Relaxed structures from a DFT study of these cases:
- MoO2Cl2 adsorbed on a full inhibitor layer of butyltrihydroxysilane (bound by Si(nBu)(OH)3 → SiC4H11O3* + ½ H2; 5.2 per nm²) on bare Mo(110)
- the reaction [C4H11O3Si]H* + MoO2Cl2 → [C4H11O3Si]MoO2Cl* + HCl at a full inhibitor layer of butyltrihydroxysilane (bound by Si(nBu)(OH)3 → SiC4H11O3* + ½ H2; 5.2 per nm²) on bare Mo(110)
- the reaction MoO2Cl2 → MoO2Cl* + Cl* at a full inhibitor layer of butyltrihydroxysilane (bound by Si(nBu)(OH)3 → SiC4H11O3* + ½ H2; 5.2 per nm²) on bare Mo(110)
- MoO2Cl2 adsorbed on a full inhibitor layer of butyltrihydroxysilane (bound by Si(nBu)(OH)3 → SiC4H11O3* + ½ H2; 5.2 per nm²), less one molecule per cell, on bare Mo(110)
- the reaction [C4H10O3Si]H* + MoO2Cl2 → [C4H10O3Si]MoOCl2(OH)* at a full inhibitor layer of butyltrihydroxysilane (bound by Si(nBu)(OH)3 → SiC4H11O3* + ½ H2; 5.2 per nm²), less one molecule per cell, on bare Mo(110)
- the reaction MoO2Cl2 → MoO2Cl2* (between the inhibitors) at a full inhibitor layer of butyltrihydroxysilane (bound by Si(nBu)(OH)3 → SiC4H11O3* + ½ H2; 5.2 per nm²), less one molecule per cell, on bare Mo(110)

They can include metastable forms and reference structures, such as a clean host or a free molecule. Learned potentials proposed many of the starting structures, and made any amorphous part.

A slab (C32Cl2H88Mo89O26Si8), relaxed in r2SCAN+rVV10 with the first 44 atoms held:
245
Lattice="12.9631 0 0 -6.1003 11.8623 0 0 0 32.5" pbc="T T F"
Mo 6.482 0 6
Mo 9.15 0.539 6
Mo 11.819 1.078 6
Mo 1.525 1.618 6
Mo 4.194 2.157 6
Mo 6.863 2.696 6
Mo 9.532 3.235 6
Mo -0.762 3.774 6
Mo 1.906 4.314 6
Mo 4.575 4.853 6
Mo 7.244 5.392 6
Mo -3.05 5.931 6
Mo -0.381 6.47 6
Mo 2.288 7.01 6
Mo 4.957 7.549 6
Mo 7.625 8.088 6
Mo -2.669 8.627 6
Mo 0 9.166 6
Mo 2.669 9.706 6
Mo 5.338 10.245 6
Mo -4.957 10.784 6
Mo -2.288 11.323 6
Mo 0 0 8.223
Mo 2.669 0.539 8.223
Mo 5.338 1.078 8.223
Mo 8.007 1.618 8.223
Mo 10.676 2.157 8.223
Mo 0.381 2.696 8.223
Mo 3.05 3.235 8.223
Mo 5.719 3.774 8.223
Mo 8.388 4.314 8.223
Mo -1.906 4.853 8.223
Mo 0.763 5.392 8.223
Mo 3.431 5.931 8.223
Mo 6.1 6.47 8.223
Mo 8.769 7.01 8.223
Mo -1.525 7.549 8.223
Mo 1.144 8.088 8.223
Mo 3.813 8.627 8.223
Mo 6.482 9.166 8.223
Mo -3.813 9.706 8.223
Mo -1.144 10.245 8.223
Mo 1.525 10.784 8.223
Mo 4.194 11.323 8.223
Mo 11.796 1.052 10.439
Mo 1.538 1.604 10.446
Mo 6.883 2.723 10.433
Mo 9.532 3.245 10.429
Mo -0.758 3.764 10.432
Mo 1.927 4.303 10.43
Mo 2.277 6.997 10.414
Mo 4.955 7.556 10.434
Mo 5.336 10.265 10.434
Mo 6.466 0.007 10.514
Mo 9.096 0.518 10.46
Mo 4.194 2.16 10.478
Mo 4.593 4.854 10.463
Mo 7.247 5.403 10.464
Mo -3.044 5.937 10.474
Mo -0.403 6.451 10.476
Mo 7.626 8.105 10.452
Mo -2.672 8.616 10.457
Mo -0.019 9.139 10.467
Mo 2.663 9.705 10.458
Mo -4.936 10.805 10.483
Mo -2.299 11.321 10.486
Mo 10.632 2.084 12.473
Mo 0.393 2.684 12.537
Mo 0.883 5.312 12.549
Mo 3.741 8.637 12.506
Mo 0.012 0.015 12.587
Mo 5.377 1.141 12.593
Mo 3.026 3.166 12.628
Mo 8.368 4.35 12.632
Mo 3.445 5.964 12.59
Mo 6.092 6.557 12.633
Mo 8.744 7.094 12.6
Mo 1.164 8.043 12.593
Mo 6.411 9.21 12.59
Mo -3.857 9.679 12.64
Mo -1.221 10.094 12.638
Mo 8.046 1.776 12.71
Mo 5.707 3.839 12.684
Mo -1.898 4.795 12.654
Mo -1.454 7.456 12.725
Mo 1.477 10.676 12.749
Mo 4.097 11.283 12.745
Mo 2.715 0.589 12.843
O 6.962 0.469 13.896
O -1.623 11.751 13.969
O -1.747 5.998 14.382
O 0.026 10.138 14.433
Cl -1.323 2.961 14.455
O 0.131 7.683 14.517
O 5.546 4.065 14.778
O 0.83 5.233 14.753
O 3.616 5.991 14.806
O 6.097 6.692 14.843
H 0.226 9.255 14.849
O 6.233 9.282 14.84
O 6.809 11.846 14.797
O 8.456 2.231 14.935
O 3.204 3.156 14.905
O 8.412 4.659 14.925
O 8.549 7.228 14.859
O 4.364 11.143 14.857
Mo 8.773 0.307 15.038
H 4.196 3.314 15.001
H 7.54 7.008 14.983
O -3.95 9.806 14.956
H 0.956 0.252 15.06
O 2.235 0.655 15.115
H 8.858 5.508 15.103
H 2.807 5.57 15.143
H 5.93 8.386 15.135
H 0.854 4.343 15.192
H 5.932 2.145 15.338
Si -0.393 6.314 15.256
H -1.603 8.62 15.285
H -3.673 10.699 15.264
Si 5.143 5.507 15.416
Si -0.356 11.684 15.398
Si 5.826 10.752 15.504
O 5.44 1.434 15.767
H 3.51 7.949 15.786
Si -3.726 8.397 15.803
Si 2.435 2.07 15.898
H 0.181 2.33 15.856
O 0.974 2.846 16.038
Si 8.642 3.443 16.043
O -2.126 8.184 15.975
O 1.273 11.5 16.062
O 3.8 8.408 16.59
O 10.091 3.899 16.659
H 1.272 9.98 16.853
H -0.767 4.828 16.97
C -0.356 5.845 17.039
H -1.112 9.899 16.992
C -1.193 10.984 16.958
H -2.264 11.219 16.963
Cl 9.739 0.898 17.21
C 4.834 5.377 17.241
H 0.715 5.694 17.211
O 1.242 9.054 17.182
H 7.127 2.144 17.349
H 10.438 3.246 17.278
H 6.576 3.779 17.329
C 5.961 10.716 17.344
H 3.793 5.681 17.377
H 7.424 8.155 17.414
C 7.471 3.177 17.458
H 4.844 4.311 17.494
C 8.513 8.228 17.48
H 12.322 1.006 17.592
C 3.083 2.061 17.639
H 4.161 2.233 17.619
H 6.516 9.823 17.633
H 4.942 10.539 17.685
H 8.845 7.24 17.83
Si 2.652 8.495 17.767
H 2.97 1.048 18.041
H 0.754 0.068 18.078
C 12.62 0.078 18.088
H 6.729 5.969 18.148
H 5.503 7.226 18.119
H -4.282 10.294 18.051
H 0.567 11.529 18.084
H 2.499 4.079 18.209
H -2.023 6.629 18.185
C -0.512 11.54 18.233
C 5.656 6.151 18.274
C -0.939 6.52 18.271
O 2.345 6.96 18.274
H 5.337 0.733 18.36
H -0.536 7.535 18.37
C -4.021 9.316 18.464
H -2.931 9.314 18.544
H 1.308 2.865 18.59
C 2.385 3.054 18.581
H 1.57 6.858 18.835
H 9.098 3.102 18.915
C 8.037 3.37 18.872
H 3.136 10.56 18.964
H 7.983 4.426 19.164
C 3.257 9.496 19.203
H -0.942 9.727 19.332
H 0.455 5.346 19.41
H 4.325 9.339 19.386
C 12.114 0.116 19.529
H 11.022 0.163 19.501
H -1.164 4.736 19.45
C -0.589 5.67 19.498
C -0.807 10.795 19.541
H 7.484 1.459 19.65
H 4.138 5.83 19.735
C 5.228 5.767 19.687
H -2.883 11.428 19.712
H 6.229 2.665 19.815
H 7.273 8.89 19.756
H -0.573 2.237 19.867
C 7.311 2.511 19.903
H 5.485 4.716 19.851
C -4.633 9.159 19.855
C 2.927 2.971 20.003
H 4.007 3.15 19.985
H 6.264 11.035 20.023
H 9.083 7.147 20.184
H 1.39 9.105 20.241
H 0.079 10.86 20.184
C -0.311 1.284 20.336
C -1.984 11.352 20.327
H 0.778 1.245 20.414
H 2.804 1.948 20.366
H -4.604 10.117 20.379
C 2.461 9.162 20.472
H 4.353 0.495 20.681
H 2.366 4.969 20.65
H 5.557 7.663 20.688
C -3.898 8.12 20.684
C 5.84 6.612 20.791
H 6.929 6.557 20.773
H 2.748 8.166 20.833
H -2.862 8.43 20.834
C -0.792 6.331 20.853
H -0.307 7.312 20.892
C 2.259 3.931 20.976
H 1.19 3.72 21.061
H -1.847 6.477 21.076
H -2.225 10.739 21.199
H 2.388 11.174 21.211
H 12.245 1.29 21.349
C 7.765 2.791 21.327
H 8.842 2.628 21.431
H 7.561 3.829 21.607
C 2.658 10.18 21.588
H -0.366 5.721 21.652
H 8.607 7.98 21.665
H 5.507 6.276 21.775
H 3.724 10.232 21.842
H 7.259 2.145 22.047
H 2.694 3.852 21.975
H 0.769 9.832 22.588
C 1.836 9.854 22.826
H 2.103 8.873 23.227
H 1.985 10.59 23.618

A slab (C32Cl2H88Mo89O26Si8), relaxed in r2SCAN+rVV10 with the first 44 atoms held:
245
Lattice="12.9631 0 0 -6.1003 11.8623 0 0 0 32.5" pbc="T T F"
Mo 6.482 0 6
Mo 9.15 0.539 6
Mo 11.819 1.078 6
Mo 1.525 1.618 6
Mo 4.194 2.157 6
Mo 6.863 2.696 6
Mo 9.532 3.235 6
Mo -0.762 3.774 6
Mo 1.906 4.314 6
Mo 4.575 4.853 6
Mo 7.244 5.392 6
Mo -3.05 5.931 6
Mo -0.381 6.47 6
Mo 2.288 7.01 6
Mo 4.957 7.549 6
Mo 7.625 8.088 6
Mo -2.669 8.627 6
Mo 0 9.166 6
Mo 2.669 9.706 6
Mo 5.338 10.245 6
Mo -4.957 10.784 6
Mo -2.288 11.323 6
Mo 0 0 8.223
Mo 2.669 0.539 8.223
Mo 5.338 1.078 8.223
Mo 8.007 1.618 8.223
Mo 10.676 2.157 8.223
Mo 0.381 2.696 8.223
Mo 3.05 3.235 8.223
Mo 5.719 3.774 8.223
Mo 8.388 4.314 8.223
Mo -1.906 4.853 8.223
Mo 0.763 5.392 8.223
Mo 3.431 5.931 8.223
Mo 6.1 6.47 8.223
Mo 8.769 7.01 8.223
Mo -1.525 7.549 8.223
Mo 1.144 8.088 8.223
Mo 3.813 8.627 8.223
Mo 6.482 9.166 8.223
Mo -3.813 9.706 8.223
Mo -1.144 10.245 8.223
Mo 1.525 10.784 8.223
Mo 4.194 11.323 8.223
Mo 9.142 0.536 10.438
Mo 11.811 1.067 10.447
Mo 1.52 1.614 10.442
Mo 4.192 2.162 10.441
Mo 6.863 2.7 10.425
Mo -0.754 3.767 10.441
Mo 1.917 4.335 10.433
Mo 2.294 7.022 10.427
Mo 7.61 8.069 10.436
Mo -2.286 11.323 10.422
Mo 9.531 3.227 10.463
Mo 4.596 4.872 10.462
Mo 7.259 5.397 10.475
Mo -3.038 5.934 10.456
Mo -0.383 6.485 10.462
Mo 4.956 7.551 10.458
Mo -2.687 8.624 10.46
Mo -0.009 9.157 10.454
Mo 2.668 9.71 10.467
Mo 5.331 10.242 10.46
Mo -4.957 10.779 10.46
Mo 0.375 11.853 10.465
Mo 3.027 3.245 12.543
Mo -3.838 9.683 12.544
Mo 5.316 1.103 12.561
Mo 8 1.631 12.635
Mo 10.672 2.135 12.615
Mo 0.391 2.673 12.586
Mo 8.392 4.283 12.606
Mo -1.859 4.818 12.591
Mo 0.822 5.417 12.565
Mo 1.149 8.129 12.628
Mo 3.749 8.623 12.624
Mo 6.463 9.149 12.62
Mo 1.461 10.832 12.619
Mo 4.207 11.333 12.644
Mo -6.087 11.86 12.597
Mo 2.644 0.537 12.654
Mo 5.724 3.781 12.676
Mo 3.492 5.944 12.656
Mo 6.147 6.483 12.709
Mo 8.817 7.003 12.707
Mo -1.487 7.514 12.697
Mo -1.215 10.208 12.67
O 2.554 0.605 14.67
O 8.039 1.664 14.701
O 5.434 3.745 14.711
O -1.786 4.747 14.725
O 0.765 5.448 14.747
O 3.824 5.773 14.677
O 8.856 6.846 14.697
O -1.299 10.346 14.678
O 4.301 11.206 14.718
O 5.339 1.08 14.783
O 2.969 3.218 14.761
O 6.195 6.402 14.831
O -1.144 7.278 14.837
O 1.024 8.359 14.829
O 6.228 9.274 14.816
O 10.607 2.328 14.943
O 0.59 2.521 14.949
H 3.982 3.329 14.887
H 9.719 4.623 14.926
O 3.498 8.874 14.94
H 3.653 9.887 14.89
O 6.866 11.735 14.902
H 7.805 0.157 15.003
H 11.091 3.213 14.985
O 8.768 4.222 15.008
H 0.051 8.025 14.999
O 1.206 11.142 14.954
H 5.735 1.93 15.075
H -0.111 1.884 15.169
H 1.296 4.75 15.156
H 6.135 8.403 15.246
H -5.206 11.379 15.153
H 3.19 6.181 15.311
Si 2.122 1.96 15.408
Si -0.753 5.8 15.407
Si 5.661 10.722 15.447
Si -0.387 11.433 15.414
Si 9.044 2.603 15.51
H -3.225 10.508 15.501
Si 5.281 5.15 15.605
O -4.053 10.126 15.846
Si 2.227 8.505 15.923
H -2.1 8.043 15.988
Mo 7.969 6.135 16.107
O 2.481 6.989 16.502
O 6.664 4.972 16.645
H 3.131 4.686 16.775
O 7.771 8.049 16.939
O -2.431 8.291 16.879
C 4.173 4.693 17.093
Si -3.84 9.044 17.085
H -1.912 11.698 17.141
C 2.314 1.784 17.24
H 4.448 3.633 17.198
C -0.696 5.495 17.216
H 2.348 10.598 17.183
C -0.851 11.416 17.206
C 8.786 2.338 17.311
H -0.329 4.465 17.324
H 3.001 6.909 17.314
C 5.411 10.707 17.265
H 8.411 1.309 17.378
H 3.403 1.81 17.391
C 2 9.585 17.403
H 4.366 11.004 17.412
H 2.027 0.755 17.485
H -1.756 5.439 17.476
H -0.887 10.365 17.516
H 7.926 2.977 17.557
H 0.921 9.681 17.559
H 5.49 9.681 17.644
H 12.337 0.783 17.801
H 1.742 3.784 17.902
H 7.182 7.995 17.878
H 5.879 1.469 18.017
H -0.146 7.458 17.965
H -5.628 11.309 18.043
Cl 9.081 5.679 18.115
C 6.289 11.603 18.141
C 1.663 2.746 18.241
H 10.416 3.47 18.198
C -0.017 6.405 18.242
C 5.913 0.405 18.286
H 10.614 1.73 18.29
H 0.59 2.533 18.317
H 1.058 6.21 18.258
H 6.973 0.15 18.374
C 9.878 2.536 18.364
C 4.283 5.309 18.494
H 4.457 6.392 18.468
H 3.707 8.878 18.578
C 2.634 9.059 18.698
C -3.82 9.756 18.797
H -3.451 10.788 18.759
H 6.357 5.088 19.038
H 3.327 5.16 19.013
H 2.187 8.094 18.961
H 5.409 3.623 19.193
Cl 6.244 7.949 19.247
H -4.843 9.794 19.177
C 5.389 4.708 19.365
H -1.925 8.931 19.415
H 3.374 2.866 19.526
C 5.244 0.195 19.641
H 4.191 0.483 19.562
C 2.308 2.628 19.619
C -0.583 6.188 19.64
H -1.65 6.42 19.629
H 2.837 10.995 19.599
C 5.86 11.495 19.603
H 10.952 0.05 19.706
C 9.266 2.555 19.763
H 8.423 3.253 19.757
H -3.295 7.903 19.77
C -2.959 8.944 19.775
H 5.781 10.433 19.849
H 2.26 1.584 19.941
H -0.504 5.124 19.886
C 2.427 10.014 19.868
H -0.859 10.984 19.863
H 8.843 1.567 19.979
H 1.351 10.167 20.018
H 0.04 1.376 20.352
H 1.778 4.576 20.411
H 0.05 8.086 20.478
H -5.168 11.73 20.544
C -0.063 0.316 20.579
H 5.939 2.025 20.584
C 1.675 3.521 20.674
H 10.614 3.972 20.677
C 0.122 7.017 20.701
C 5.902 0.952 20.783
H 0.608 3.317 20.788
C 5.196 4.994 20.846
H 1.185 6.767 20.76
H 6.928 0.611 20.94
H 11.104 2.288 20.891
C 10.244 2.959 20.854
H 5.156 6.071 21.023
H 4.135 9.326 21.008
H 4.27 4.551 21.221
C -3.016 9.477 21.208
C 3.07 9.518 21.154
H -2.873 10.564 21.196
H 6.023 4.595 21.438
H 7.773 9.489 21.383
H 2.611 8.583 21.483
H 12.536 0.229 21.605
H 2.145 3.378 21.649
H 5.357 0.805 21.718
H -0.31 6.856 21.691
H 9.771 2.945 21.837
H -2.172 9.065 21.773
C -4.314 9.129 21.926
H 8.538 8.047 22.016
H 2.96 10.245 21.961
H -4.339 9.559 22.929

A slab (C32Cl2H88Mo89O26Si8, net moment 1.4 μB), relaxed in r2SCAN+rVV10 with the first 44 atoms held:
245
Lattice="12.9631 0 0 -6.1003 11.8623 0 0 0 32.5" pbc="T T F"
Mo 6.482 0 6
Mo 9.15 0.539 6
Mo 11.819 1.078 6
Mo 1.525 1.618 6
Mo 4.194 2.157 6
Mo 6.863 2.696 6
Mo 9.532 3.235 6
Mo -0.762 3.774 6
Mo 1.906 4.314 6
Mo 4.575 4.853 6
Mo 7.244 5.392 6
Mo -3.05 5.931 6
Mo -0.381 6.47 6
Mo 2.288 7.01 6
Mo 4.957 7.549 6
Mo 7.625 8.088 6
Mo -2.669 8.627 6
Mo 0 9.166 6
Mo 2.669 9.706 6
Mo 5.338 10.245 6
Mo -4.957 10.784 6
Mo -2.288 11.323 6
Mo 0 0 8.223
Mo 2.669 0.539 8.223
Mo 5.338 1.078 8.223
Mo 8.007 1.618 8.223
Mo 10.676 2.157 8.223
Mo 0.381 2.696 8.223
Mo 3.05 3.235 8.223
Mo 5.719 3.774 8.223
Mo 8.388 4.314 8.223
Mo -1.906 4.853 8.223
Mo 0.763 5.392 8.223
Mo 3.431 5.931 8.223
Mo 6.1 6.47 8.223
Mo 8.769 7.01 8.223
Mo -1.525 7.549 8.223
Mo 1.144 8.088 8.223
Mo 3.813 8.627 8.223
Mo 6.482 9.166 8.223
Mo -3.813 9.706 8.223
Mo -1.144 10.245 8.223
Mo 1.525 10.784 8.223
Mo 4.194 11.323 8.223
Mo 9.142 0.535 10.439
Mo 11.81 1.066 10.448
Mo 1.521 1.614 10.442
Mo 4.192 2.162 10.442
Mo 6.863 2.698 10.425
Mo -0.754 3.766 10.441
Mo 1.917 4.334 10.432
Mo 2.295 7.022 10.427
Mo 7.609 8.071 10.432
Mo -2.286 11.322 10.423
Mo 9.529 3.226 10.464
Mo 4.595 4.872 10.463
Mo 7.261 5.399 10.482
Mo -3.036 5.932 10.452
Mo -0.382 6.486 10.46
Mo 4.958 7.549 10.459
Mo -2.688 8.621 10.464
Mo -0.008 9.158 10.454
Mo 2.669 9.711 10.466
Mo 5.331 10.243 10.459
Mo -4.957 10.779 10.459
Mo 0.376 11.853 10.466
Mo 3.024 3.245 12.543
Mo -3.837 9.683 12.545
Mo 5.315 1.104 12.562
Mo 8 1.632 12.639
Mo 10.669 2.134 12.616
Mo 0.39 2.672 12.586
Mo 8.389 4.281 12.602
Mo -1.856 4.817 12.587
Mo 0.824 5.418 12.563
Mo 1.149 8.13 12.627
Mo 3.751 8.623 12.622
Mo 6.463 9.148 12.615
Mo 1.461 10.834 12.619
Mo 4.207 11.332 12.647
Mo -6.087 11.859 12.597
Mo 2.644 0.536 12.656
Mo 5.721 3.782 12.678
Mo 3.491 5.944 12.656
Mo 6.147 6.487 12.704
Mo 8.812 6.999 12.727
Mo -1.482 7.517 12.693
Mo -1.214 10.208 12.671
O 2.551 0.604 14.672
O 8.037 1.678 14.704
O 5.42 3.754 14.702
O -1.778 4.747 14.723
O 0.77 5.447 14.742
O 3.834 5.779 14.678
O 8.857 6.852 14.679
O -1.3 10.349 14.681
O 4.303 11.199 14.722
O 5.337 1.083 14.785
O 2.96 3.222 14.763
O -1.14 7.277 14.839
O 1.021 8.368 14.828
O 6.23 9.259 14.81
O 10.608 2.327 14.945
O 0.583 2.514 14.948
H 3.973 3.337 14.886
H 9.74 4.624 14.937
O 6.201 6.429 14.877
O 3.499 8.87 14.949
H 3.65 9.883 14.893
O 6.866 11.721 14.902
H 7.805 0.161 15.008
H 11.097 3.209 14.985
O 8.785 4.231 15.042
H 0.049 8.028 14.997
O 1.207 11.148 14.959
H 5.737 1.932 15.076
H -0.116 1.873 15.165
H 1.318 4.766 15.158
H 6.092 8.371 15.197
H -5.203 11.373 15.15
H 3.201 6.192 15.308
Si 2.117 1.959 15.407
Si -0.745 5.798 15.405
Si 5.663 10.703 15.443
Si -0.388 11.436 15.416
Si 9.048 2.605 15.521
H -3.219 10.482 15.499
Si 5.285 5.151 15.617
O -4.05 10.104 15.842
Si 2.222 8.503 15.923
H -2.097 8.022 15.987
Mo 7.964 6.135 16.115
O 2.465 6.981 16.494
O 6.666 4.924 16.628
H 3.125 4.699 16.78
O -2.434 8.265 16.878
O 7.772 8.024 16.954
C 4.167 4.698 17.098
Si -3.839 9.025 17.083
H -1.911 11.697 17.146
C 2.31 1.781 17.24
H 4.432 3.636 17.203
C -0.691 5.492 17.215
H 2.345 10.588 17.195
C -0.85 11.416 17.208
C 8.801 2.315 17.32
H -0.329 4.46 17.322
H 2.97 6.891 17.313
C 5.42 10.678 17.264
H 8.441 1.279 17.378
H 3.399 1.805 17.389
C 1.999 9.574 17.412
H 4.373 10.967 17.417
H 2.022 0.752 17.483
H -1.752 5.44 17.472
H -0.884 10.364 17.516
H 7.932 2.939 17.573
H 0.921 9.666 17.574
H 5.507 9.651 17.637
H 12.343 0.756 17.795
H 1.74 3.78 17.906
H 7.181 7.973 17.922
H 5.88 1.468 18.021
H -0.136 7.45 17.973
H -5.621 11.286 18.038
Cl 9.074 5.647 18.114
C 6.296 11.578 18.138
C 1.661 2.742 18.243
H 10.428 3.455 18.204
C -0.011 6.395 18.245
C 5.916 0.403 18.288
H 10.635 1.717 18.293
H 0.588 2.529 18.319
H 1.063 6.197 18.264
H 6.976 0.151 18.373
C 9.894 2.518 18.37
C 4.282 5.312 18.5
H 4.459 6.396 18.475
H 3.713 8.862 18.575
C 2.64 9.042 18.701
H -3.436 10.772 18.749
C -3.811 9.742 18.794
H 6.356 5.08 19.038
H 3.327 5.166 19.022
H 2.195 8.076 18.964
H 5.403 3.62 19.19
H -4.83 9.788 19.181
Cl 6.296 7.924 19.288
C 5.388 4.704 19.366
H -1.915 8.915 19.405
H 3.372 2.862 19.527
C 5.251 0.189 19.644
H 4.197 0.473 19.569
C 2.308 2.62 19.62
C -0.58 6.174 19.642
H -1.647 6.408 19.629
H 2.85 10.975 19.608
C 5.87 11.473 19.6
H 10.963 0.029 19.704
C 9.287 2.531 19.772
H 8.438 3.223 19.77
H -3.286 7.89 19.77
C -2.947 8.931 19.77
H 5.791 10.412 19.849
H 2.264 1.575 19.937
H -0.503 5.11 19.885
C 2.438 9.994 19.875
H -0.846 10.977 19.865
H 8.871 1.539 19.988
H 1.363 10.149 20.028
H 0.054 1.354 20.345
H 1.776 4.563 20.423
H 0.051 8.069 20.488
H -5.155 11.708 20.536
C -0.05 0.294 20.573
H 5.937 2.022 20.59
C 1.674 3.507 20.68
H 10.624 3.957 20.688
C 0.124 6.999 20.707
C 5.91 0.948 20.786
H 0.607 3.301 20.791
C 5.198 4.985 20.848
H 1.187 6.75 20.765
H 6.939 0.615 20.936
H 11.134 2.278 20.888
C 10.266 2.939 20.86
H 5.151 6.06 21.029
H 4.148 9.298 21.009
H 4.276 4.534 21.225
C -2.996 9.466 21.202
C 3.084 9.492 21.158
H -2.853 10.554 21.187
H 6.029 4.589 21.436
H 7.795 9.484 21.394
H 2.623 8.558 21.486
H 12.552 0.208 21.601
H 5.371 0.793 21.723
H 2.143 3.357 21.654
H -0.308 6.834 21.696
H 9.799 2.914 21.846
H -2.148 9.056 21.762
C -4.289 9.121 21.93
H 8.56 8.039 22.019
H 2.978 10.217 21.967
H -4.305 9.55 22.934
